First-principles data

HSE06 gives hexagonal Hf3MnSn2Zr3 (P-62m, #189) a heat of formation of -0.20 eV/atom.
PBEsol gives a neutral tin-on-gallium antisite (Sn_{Ga}) in tetragonal Ga2La5Sn (I4/mcm, #140) (32-atom cell, μi = μi(pure element)) an E_form of -0.78 eV.
LDA gives the (100) surface of tetragonal As4Ga5Sb (I-4m2, #119) (8.1 Å thick film) a VBM depth below vacuum of 4.76 eV.
PBEsol gives the (100) surface of monoclinic CaClFeO2 (C2/m, #12) (18.7 Å thick film) (remark: not the ground state) a magnetization M of 0.73 μ_B/atom.
HSE06 gives rhombohedral GeMgO6Y2 (R-3, #148) a mean atomic volume of 10.9 Å³/atom.
HSE06 gives tellurium-site arsenic (As_{Te}) in monoclinic Bi2GeTeY4 (P2/m, #10) (1 in every 4 substituted) a near-Fermi-level density of states (DOS, window half-width ≈ 0.4 eV) of 0.161 states/eV per atom.
r2SCAN+D3(BJ)-ATM+SOC predicts that a neutral vacant platinum site (Va_{Pt}) (next to 6 Pt, 5 Rh and 1 Ru) in monoclinic Pt6Rh2Ru (C2/m, #12) (calculated in a cell of 36 atoms) has a near-Fermi-level density of states (DOS, window half-width ≈ 0.4 eV) of 1.328 states/eV per atom.
r2SCAN+rVV10 gives monoclinic C3Mo2W4 (Cm, #8) a near-Fermi-level density of states (DOS, window half-width ≈ 0.2 eV) of 0.572 states/eV per atom.
r2SCAN+rVV10 predicts that the (110) surface of cubic GeIrMnRu (F-43m, #216) (6.3 Å thick film) has a near-Fermi-level density of states (DOS, window half-width ≈ 0.2 eV) of 0.747 states/eV per atom, a spin polarization P close to the Fermi level of 1.67 % and a largest atomic spin magnetic moment of 4.031 μ_B.
HISS gives the (001) surface of orthorhombic Mo5NbW6 (Immm, #71) (20.1 Å thick film) (remark: doubtful) a near-Fermi-level density of states (DOS, window half-width ≈ 0.2 eV) of 0.453 states/eV per atom.
HSE06 gives the (001) surface of orthorhombic Gd2Te3 (Pnma, #62) (11.6 Å thick film) a calculated band gap of 0.69 eV.
PBEsol predicts that the (110) surface of CaSn2S3 (I4/mmm) (8.6 Å film) has a VBM depth below vacuum of 3.86 eV.